crystal, case, functional, remark, result
amorphous gallium-zinc oxide (1:5 Ga:Zn), "Zn atom (bonded to 4 O; 2.40 Å from the defect) at interstitial H (charge +1; as a hydroxyl; nearest metals Zn at 2.4 Å, Zn at 2.5 Å, Zn at 2.5 Å, Zn at 2.6 Å and Zn at 2.8 Å)", LAK on r²SCAN geometries, such values missed their lab check; a learned potential made the glass; includes a lasting rearrangement of the glass, ⁶⁷Zn quadrupole coupling constant (C_Q) 28.9 MHz
pristine MgO(100), "surface Mg atom (bonded to 5 O, and to O of the adsorbate; 0.1 Å above the adsorbate-free surface's top heavy atom) beside intact adsorbed AlMe2(OiPr), coverage 0.71 per nm²", r²SCAN on r²SCAN+rVV10 geometries, -, "ground-state partial charge on Mg from Bader analysis 1.68 e; Q_Bader of Mg (final state, incl. core-hole charge) 2.29 e"
α-cristobalite SiO2(101) with 4.9 single silanols per nm², "reaction Si-O-H* + Sn(NMe2)4 → Si-O-Sn(NMe2)3* + HNMe2 (next cycle's ligand exchange; following O-H* + SiCl4 → O-SiCl3* + HCl and then O-SiCl3* + H2O → O-SiCl2(OH)* + HCl and then O-SiCl2(OH)* + H2O → O-SiCl(OH)2* + HCl and then O-SiCl(OH)2* + H2O → O-Si(OH)3* + HCl; the grafted Si is bonded to one O of the surface), 1.63 nm² cell", rev-vdW-DF2//r²SCAN+rVV10, r2SCAN+rVV10 missed its lab check on barriers, "barrier height ΔE‡ referenced to the adsorbed reactant state 0.31 eV; transition state energy E_TS referenced to the non-interacting reactants -1.14 eV; backward activation energy from the adsorbed product complex 0.77 eV; overall barrier for reaction and desorption, taken as the largest uphill energy difference from any earlier to any later state 0.76 eV"
LiNbO3-type lithium metatantalate, Ag on the Ta site (Ag_Ta), r²SCAN with HSE06 band edges, such peaks were too low in GaN, emission maximum assuming radiative hole capture by a center of charge -3 1.90 eV
alpha-germanium, "B on a lattice site complexed with S on a lattice site (B_Ge–S_Ge), at the measured lattice, charge 0, spin 1/2, about Cs symmetry", PBEsol on HSE06 geometries, -, total net spin on boron atoms 0.03 electrons; total net spin on germanium atoms 0.89 electrons; total net spin on sulfur atoms 0.08 electrons
gaseous BF(OH)2, name: fluorodihydroxyborane, binary-encounter-Bethe (BEB) theory on G0W0 levels//ωB97X-D3(BJ), not checked against measurements, electron energy at which the ionization cross section peaks 102 eV
gaseous IrBr(CO)3, name: bromotricarbonyliridium, binary-encounter-Bethe (BEB) theory on G0W0 levels//ωB97X-D3(BJ), not checked against measurements, total ionization cross section at an incident electron energy of 70 eV 19.3 Å²; total ionization cross section at an incident electron energy of 100 eV 19.1 Å²; total ionization cross section at an incident electron energy of 200 eV 15.5 Å²; total ionization cross section at an incident electron energy of 500 eV 9.34 Å²; total ionization cross section at an incident electron energy of 1000 eV 5.72 Å²
CH3CH2I* → CH2CH2I* + H* on ethylbenzene-precovered Mo(110) (1.7 molecules/nm²), "1.75 nm² cell, PhEt: ethylbenzene", harmonic transition-state theory on RPBE//rev-vdW-DF2, "the layer rearranges into a higher form than its reference, and a lower one may exist; the search may have missed a lower arrangement of the layer; any barrier to entering the layer is left out; the saddle is mainly another motion than the bond's breaking; may be too fast, as any rise to the separated fragments isn't counted; a reactant or product has no intact minimum; further bonds break past the saddle", "log10(reaction probability per collision from the gas) at 300 °C, site blocking by the layer ignored -6.9"